Simulation summary

TASK on r²SCAN geometries predicts that P-4m2 Si3Ge with 7.5×10²⁰ S atoms/cm³ occupying 6.25% of the Ge positions (long-range-ordered alloy, regularly spaced neutral dopants, constrained to the pristine r2SCAN cell, no SO coupling) (remark: not checked against measurements; its carriers are neither clearly free nor bound) has an energy of the conduction-band valley at fractional position 0.33 along the Γ→Z line relative to the conduction-band minimum, undoped host of 0.254 eV.